DFT results

formula; symmetry; case; method; remark; result
Ir; Fm-3m; cleavage through a sheet of Ca on Ir sites in the (111) plane, 3.91 Ca per nm² or 1 per 4 primitive cells of the plane, neutral cell, cut between atomic planes 2.22 Å apart; r²SCAN+rVV10 on r²SCAN geometries; not checked against measurements; relaxed W_sep (total for the two surfaces) 4.51 J/m^2
tantalum nitride; P-62m; mode I cleavage on (10-10), ε phase, cleaved between planes 1.50 Å apart, mixed Ta/N termination on one face and Ta termination on the other; PBEsol on rescaled r²SCAN geometries; "not checked against measurements; may be of another magnetic state; may depend on the slab's thickness"; work of cleavage into two relaxed (1×1) surfaces 6.68 J/m^2
Cu; Fm-3m; cleavage through a sheet of Al on Cu sites in the (111) plane, 6.03 Al per nm² or 1 per 3 primitive cells of the plane, neutral cell, cut between atomic planes 2.06 Å apart; RPBE on rescaled r²SCAN geometries; not checked against measurements; relaxed W_sep (total for the two surfaces) 2.13 J/m^2
germanium; Fd-3m; mode I cleavage on (111), bulk interplanar distance at the cut d = 2.46 Å; HSE06 on r²SCAN geometries; not checked against measurements; work of cleavage into two relaxed (1×1) surfaces 2.50 J/m^2
CoAl; Pm-3m; cleavage on the (110) plane, cut between atomic planes 1.99 Å apart, with Co and Al outermost on both sides; RPBE on rescaled r²SCAN geometries; not checked against measurements; work of cleavage into two relaxed (1×1) surfaces 3.92 J/m^2
CuAu; P4/mmm; mode I cleavage on (100), L1_0 structure, cleaved at an interlayer spacing of 2.01 Å, mixed Cu-Au termination on both surfaces; r²SCAN; not checked against measurements; "work of cleavage into two relaxed (1×1) surfaces 2.55 J/m^2; unrelaxed work of separation (both surfaces combined) 2.58 J/m^2; theoretical cohesive strength for rigid-block separation 18.3 GPa; crack opening at the maximum of the traction–separation curve 0.53 Å; rigid decohesion energy per bond crossing the cleavage plane 0.29 eV"
rhodium; Fm-3m; cleavage along a (111) plane doped with Cr at Rh sites, chromium sheet concentration 4.0/nm², equivalent to 1 in every 4 primitive planar cells, neutral supercell, split at an interlayer distance of 2.19 Å; r²SCAN+rVV10 on r²SCAN geometries; "not checked against measurements; r2SCAN probably overstates the clean faces' magnetism"; relaxed W_sep (total for the two surfaces) 5.34 J/m^2
aluminum nitride; F-43m; mode I cleavage on (111), split across an interplanar gap of 1.89 Å, exposing aluminum on one face and nitrogen on the opposite face; PBEsol on rescaled r²SCAN geometries; "not checked against measurements; may depend on the slab's thickness"; "work of cleavage into two relaxed (1×1) surfaces 7.30 J/m^2; unrelaxed work of separation (both surfaces combined) 8.06 J/m^2"